Formula	Symmetry	Functional	Result
Co4Al3Fe	Im-3m	GGA-PBE	unit-cell edge length a 5.699 angstrom
VMoSTe3	P3m1, No. 156	rVV10	unit-cell edge length a 3.515 angstrom; c 13.61 angstrom